Calculated properties

[PET-MAD-S 1.6 (machine-learned potential)] HfZrN2F2 in P-4m2, +1% uniaxial strain along [110]: energy relative to the unstrained cell = 1.451 meV/atom, uniaxial stress, positive in tension = 4.051 GPa
[r²SCAN] La3Ni2B2N3 in I4/mmm, +2.4% biaxial strain in the (001) plane, other dimensions held: density of states within about 0.2 eV of the Fermi level = 0.341 states/eV per atom, energy relative to the unstrained cell = 15.24 meV/atom, mean in-plane stress, positive in tension = 6.987 GPa